Calculated properties

formula  symmetry  theory  result
Pd2GeSb  Pmc21  r2SCAN  magnitude of e²qQ/h at the Sb site 124 MHz; Sb NQR frequency ν_NQR (highest line) 34.4 MHz
Ba4InI2Br  P2/m  r2SCAN+rVV10  magnitude of e²qQ/h at the Br site 33.3 MHz; Br NQR frequency ν_NQR (highest line) 17.8 MHz